CaBaSiO4 (space group P3m1)
functional: DFT (r2SCAN)
net moment: 0.00 μB/atom

GaLi2Ge (space group P63/mmc)
functional: DFT (r2SCAN)
net moment: 0.00 μB/atom

Sn4SrK2 (space group I4/mcm)
functional: DFT (r2SCAN)
net moment: 0.00 μB/atom

RbKB2F8 (space group R-3m)
functional: DFT (r2SCAN)
net moment: 0.00 μB/atom

Zr3Mn2 (space group I4/mmm)
functional: DFT (r2SCAN)
net moment: 0.00 μB/atom

Hf2K2As2O (space group I4/mmm)
functional: DFT (r2SCAN)
net moment: 0.12 μB/atom

Cl2·H2O (space group I-4)
functional: r²SCAN+D4
net moment: 0.00 μB/atom

OsSrCs2O6 (space group Fm-3m)
functional: DFT (PBE)
net moment: 0.00 μB/atom